Computed values

Compound  Symmetry  System  Functional  Remark  Result
Ni2Si  Pnma  Co2Si-type structure, axes b < a < c, in shear on (010) along [001], other stresses relaxed  GGA-PBEsol  not checked against measurements  γ_eng at τ_peak 19.8 %
reaction AlH3(N(CH3)3)* → AlH3* + N(CH3)3* on Al/Sc-terminated Al3Sc(111) precovered with 3.0 (Cp) per nm²  -  surface cell area 2.03 nm²  rev-vdW-DF2  this method missed its lab check on clean surfaces' barriers; the surface itself rearranges; may include a further rebuilding of the surface; no saddle was found on the path  maximum energy along the proposed reaction path, relative to the adsorbed reactant 0.61 eV
Si0.25Ge0.75(001)(2×1) with chemisorbed H on all spectator sites  -  band of the antisymmetric Si-B stretch of BH2 bonded to two Si (mixed with the motion of the slab's own bonds; one mode per cell) at the reacting site after the step B2H6(g) → BH3* + BH3(g) (at the two atoms of one dimer (bare Si and bare Si)), cell area 2.5 nm²  GGA-PBEsol  not checked against measurements; the product may have lower forms  IR intensity per cell with the field normal to the surface 0.2 km/mol
lone titanium (Ti) atom on free-standing pristine monolayer 1H-WSe2, lattice stretched 4% in both in-plane directions  -  -  RPBE on r²SCAN+rVV10 geometries  not checked against measurements; may not be converged; a trap on the path costs more to leave; assumes that the spin changes freely  barrier to cross the sheet from its landing position 0.00 eV
rutile O2Sn  -  Ni_i, orientation-averaged, defect charge +2, spin moment 2 μB, concentration 1·10²⁰ cm⁻³, neglecting scattering by free electrons and holes  PBEsol (partly with r²SCAN force constants) + T-matrix and Boltzmann transport  the same calculation in r2SCAN missed its lab check on dopants that give free carriers; the defect's scattering is probably a little low; leaves out scattering by the defect's spin or reorientation  lattice thermal conductivity (LTC) at T = 200 K 40.3 W m-1 K-1; lattice thermal conductivity (LTC) at T = 400 K 21.1 W m-1 K-1; lattice thermal conductivity (LTC) at T = 600 K 14.3 W m-1 K-1
HfO4Zr  Pc  (Al_Hf–Al_Hf) defect complex, polar orthorhombic phase, Hf and Zr in alternate (001) planes, charge -1, spin 1/2, about C1 symmetry, nucleus: Hf with 7 O at 2.05 to 2.31 Å, 3.61 Å from the atom with the most spin  r²SCAN on HSE06 geometries  this charge is never the stable one  Voronoi spin population of the atom 0.001 electrons
BeO, layered hexagonal, buckling suppressed by constraint, Mg dopant on 41.7% of cation sites  -  zero pressure, one Be28Mg20O48 SQS  LDA  not checked against measurements  E − Ewz 168.6 meV per formula unit
Al2Cu  I4/mcm  vacancy-assisted vanadium migration, Al-site substitutional–vacancy pair, vacancy also on the Al site  PBEsol on r²SCAN geometries  not checked against measurements; an upper bound; activation energies built on it missed their lab check  migration energy in the (110) plane 1.22 eV; upper bound on the migration barrier for three-dimensional diffusion 2.33 eV; peak energy of the highest impurity–vacancy exchange step, measured from the most strongly bound impurity–vacancy pair 1.18 eV
Mo  Im-3m  ordered alloy with platinum at a site fraction x = 1/16 on the molybdenum sublattice, neutral Mo15Pt supercell, space group Pm-3m  r²SCAN  -  mean a-axis lattice parameter in terms of the host cell 3.151 Å
the reaction 9 Cu(P(CH3)3)(acac)(g) + 13 Al(CH3)3(g) → Cu9Al4(s) + 9 Al(acac)(CH3)2(g) + 9 P(CH3)3(g) + 21 CH3(g)  -  acac: acetylacetonate  CCSD(T) with measured sublimation enthalpies and rev-vdW-DF2's formation energy of the solid  -  ΔrH(298 K) 13.82 eV
BN  F-43m  (C_N–H_i) defect complex, q = -1, S = 1/2, approximate Cs symmetry  PBEsol on HSE06 geometries  this charge is never the stable one  N↑ − N↓ summed over all B atoms 0.68 electrons; N↑ − N↓ summed over all C atoms 0.02 electrons; N↑ − N↓ summed over all H atoms 0.05 electrons; N↑ − N↓ summed over all N atoms 0.25 electrons
ZrC  Fm-3m  O trapped at a vacancy of C, O next to 6 Zr, including the vacancy's formation, O taken from H2O with release of H2, removed C referred to the pure element  r²SCAN+rVV10 on rescaled r²SCAN geometries  not checked against measurements  E_sol (no ZPE) -2.33 eV; solution energy E_sol with r²SCAN ZPE -2.57 eV